V_Si near the interface of SiO<sub>2</sub> on the 4H polytype of SiC, (1-100) face, 4H-SiC side of interface 2, depth 2.1 Å, site with 4 C neighbors; hybrid DFT (HSE06) (remark: one site in one model; one charge is only metastable; the defect moves or rebonds away from this site; includes a wider rearrangement of the stack; this method missed its lab check); Fermi level above the 4H-SiC VBM at which charge states 0 and -1 have equal formation energy 3.31 eV; E<sub>C</sub> − E(0/-1) for 4H-SiC -0.18 eV; defect level (0/-1) above E<sub>V</sub> of a-SiO<sub>2</sub> 5.81 eV; E<sub>C</sub> − E<sub>t</sub> (0/-1, a-SiO<sub>2</sub>) 1.66 eV